- Co4Pt4Ga [I4/mmm]: r2SCAN bulk modulus 219 GPa
- MgZnGaNbO6 [R3]: PBEsol bulk modulus 186 GPa